DFT results

O vacancy near the interface of an amorphous Al₂O₃ layer on a WSe₂ monolayer, 4.9 Å into the amorphous Al2O3 from interface 2, at a site bonded to 3 Al by TASK (remark: one site in one model; one charge is only metastable; not converged with the cell's size; a lower structure may be missing; the same calculation in HSE06 missed its lab check) => energy separation from the monolayer WSe₂ VBM up to the (+2/+1) transition level 1.60 eV